[r²SCAN+rVV10] amorphous Zr2Al2O7, reaction Zr-O + HBr → Zr-Br + H-O of one molecule with one Zr-O bond, at one 2.15 Å bond picked for a low transition state, with the attacked Zr bonded to 7 O, and the leaving O to 2 Al and 1 Zr at angles of 103° and 129° to the bond, in the product (remark: a learned potential made the glass; other bonds change too; the molecule splits at another bond first; the attacked bond doesn't fully break): Bader charge on the attacked Zr atom = 2.63 e, Bader charge of the leaving oxygen = -1.51 e, QTAIM charge of the molecule's Br atom = -0.75 e, transferred-H Bader charge = 0.65 e
[LAK on r²SCAN geometries] non-crystalline In-Zn oxide of metal composition In:Zn = 1:1, Zn atom (bonded to 4 O; 2.30 Å from the defect) at interstitial H (charge -1; as a hydroxyl; nearest metals Zn at 2.3 Å, In at 2.5 Å, Zn at 2.5 Å, Zn at 2.7 Å and In at 3.0 Å) (remark: such values missed their lab check; a learned potential made the glass; it may ionize in a larger cell; metals trap two of the electrons, and in HSE06 such forms are almost never as stable as charge +1; includes a lasting rearrangement of the glass): electric quadrupole interaction constant C_Q(⁶⁷Zn) = -23.2 MHz